Calculated properties

* PbSn₂ZnSe₃S (#8): PBEsol (remark: doubtful) mean electronic relative permittivity 14.65, long-wavelength refractive index (mean over directions) 3.828
* AuIrS₂ (#166): PET-OMAD-S+D3(BJ) (machine-learned potential) (remark: without LO-TO splitting) highest zone-center phonon 478 cm⁻¹
* Nb3V3C5N (P4/mmm): r2SCAN density of states within about 0.4 eV of the Fermi level 0.558 states/eV per atom
* YScTe (#129): HSE06 (remark: doubtful: the average over energy may be far from the value at the Fermi level itself, and can even change the other way) density of states within about 0.2 eV of the Fermi level 0.723 states/eV per atom
* SnGe₂ (#164): BEEF-vdW volume 28.6 Å³ per atom
* Cu₂CdSnS₂Se₂ (#42): MS1 (remark: doubtful: it includes the strain energy of another functional's geometry) formation energy -0.35 eV per atom
* Ca₂Zn₂Sb₂O (#194): PBEsol (remark: without LO-TO splitting) highest zone-center phonon 580 cm⁻¹
* Cs₃RbCu₂P₂ (#6), (100) plane strained biaxially by -2.4%: r2SCAN volume 31.7 Å³ per atom
* CuNiSb (#129): r2SCAN computed band gap 0.00 eV
* Bi2S3 (R-3c), -0.8% uniaxial strain along [0001]: PBEsol lowest optical phonon at the zone centre (negative if imaginary) 45.81 cm⁻¹
* SrPbCl₂I₂ (#2): r²SCAN+rVV10 (remark: without LO-TO splitting) highest zone-center phonon 195 cm⁻¹
* SrCuAg (#187): PBEsol volume 23.5 Å³ per atom
* MgCd₃Hg₂Te₆ (#156), uniaxially strained by +3.6% along [1-100]: PBEsol (remark: doubtful: differences from other cells or methods may come from unequal k-meshes, smearings or other settings) lowest optical phonon at the zone centre (negative if imaginary) 16.12 cm⁻¹
* NaLiS (F-43m): LDA (remark: doubtful) hole mass (harmonic mean over directions) 0.849 m_e
* SrMgS₂O₈ (#148), (0001) plane strained biaxially by +3%: HISS volume 12.2 Å³ per atom
* B₄P₃Sb (#38): PBEsol on HSE06 bands + spin-orbit coupling (remark: doubtful) electron mobility at 300 K (mean over directions) 687.1 cm²/(V s), electron mobility at 300 K (along the stress) 520.0 cm²/(V s), electron mobility at 300 K (across the stress, on average) 770.6 cm²/(V s), hole mobility at 300 K (mean over directions) 2148 cm²/(V s), hole mobility at 300 K (along the stress) 3952 cm²/(V s), hole mobility at 300 K (across the stress, on average) 1246 cm²/(V s)
* Ag₂Al (#15): r2SCAN formation energy -0.05 eV per atom
* Al₂B₃N₅ (#44), under an applied pressure of 9 GPa: PET-OMat-S+D3(BJ) (machine-learned potential) volume 7.3 Å³ per atom
* Ti3Pt3Ge2Sn (I-4m2): PBEsol elastic constant C13 132.0 GPa, elastic constant C33 220.3 GPa, elastic constant C44 79.17 GPa, Poisson's ratio (Hill average) 0.327, longitudinal speed of sound in a polycrystal 4.911 km/s, transverse speed of sound in a polycrystal 2.489 km/s
* In₄Ga₂P₃As₃ (#25): PBEsol transverse speed of sound in a polycrystal 2.557 km/s, elastic Debye temperature 290.6 K
* CaAgCu (#129): MACE-MPA-0 (machine-learned potential) lowest optical phonon at the zone centre (negative if imaginary) 83.88 cm⁻¹
* Hf₂CrN (#166): PBEsol longitudinal speed of sound in a polycrystal 4.749 km/s, transverse speed of sound in a polycrystal 2.613 km/s, elastic Debye temperature 355.7 K
* CdZn3Te4 (Pm): r2SCAN (remark: without LO-TO splitting) highest zone-center phonon 182 cm⁻¹
* Sc₃In₃GaN₇ (#160), (0001) plane strained biaxially by -0.5%: PBEsol energy relative to the unstrained cell 0.817 meV/atom, mean in-plane stress, positive in tension -2.294 GPa
* BaSrCuAs₂ (#36), applied [001]–[010] shear of +4.5%: LDA density of states within about 0.2 eV of the Fermi level 0.591 states/eV per atom, energy relative to the unstrained cell 3.243 meV/atom, shear stress 0.897 GPa
* magnesium metastannate (#155): evGW@r²SCAN computed smallest direct gap 5.233 eV
* Y2CS (P63/mmc): HSE06 volume 19.1 Å³ per atom
* Ag3NbSe4 (P-43m): PBEsol elastic constant C44 8.50 GPa, Poisson's ratio (Hill average) 0.293, longitudinal speed of sound in a polycrystal 2.822 km/s, transverse speed of sound in a polycrystal 1.527 km/s, elastic Debye temperature 166.8 K
* chromium diarsenide (#194): PET-OMat-S (machine-learned potential) (remark: without LO-TO splitting) highest zone-center phonon 360 cm⁻¹
* Ge₃Sn₃S₄Se₂ (#156): PBEsol formation energy -0.35 eV per atom
* GaAl4BN6 (Cm): rMS-RPBEl volume 10.0 Å³ per atom
* BaCaNb₂B₈ (#71): PBEsol formation energy -0.44 eV per atom